DFT results

[PBEsol] Ba1 O6 Sr1 Ti2 (P4/mmm), +3% equibiaxial strain in (001) (remark: doubtful): hole effective mass (harmonic mean over directions) = 1.174 mₑ